Computed values

DFT (r2SCAN) predicts that C14 Laves phase MgZn2 has a bulk modulus B_0 of 75 GPa. As measured, it has a bulk modulus of 59.4 GPa (C14).
DFT (r2SCAN) predicts that SrGa2O4 in P21/c, #14 has a bulk modulus B_0 of 83 GPa.